Experiment gives Zn4InGaO7 (amorphous) an optical gap of 2.85 eV (298 K, nominal target composition, film Zn content differs, Tauc plot). According to DFT-r2SCAN, hexagonal Zn4InGaO7 (P6_3/mmc) (+1.2% biaxial strain parallel to (0001)) has a calculated E_gap of 1.40 eV. According to optB88-vdW, WTcO6 (P4/mmm) (on the lattice of ReTcO6) has a calculated E_gap of 0.00 eV. According to HSE06@PBE, monoclinic PdBrCl (Cc) (uniaxially strained by +2% along [100]) has a calculated E_gap of 1.99 eV. At the DFT-PBE level, trigonal Mo3CoPt2Si3 (P3m1) shows a calculated E_gap of 0.00 eV. Experiment gives WO3 (P21/c) a band gap of 2.8 eV (n-type). According to HSEsol, ReO3-type tungsten(VI) oxide has a calculated E_gap of 1.58 eV. According to DFT-r2SCAN, hexagonal HgSnS2 (P-6m2) has a calculated E_gap of 0.30 eV. At the rev-vdW-DF2 level, cubic Sr2ZnWO6 (strontium zinc tungstate) (Fm-3m) shows a calculated E_gap of 3.06 eV. At the HSE06@PBE level, Be2C (Fm-3m) (-2.25% uniaxial strain along [111]) shows a calculated E_gap of 1.87 eV.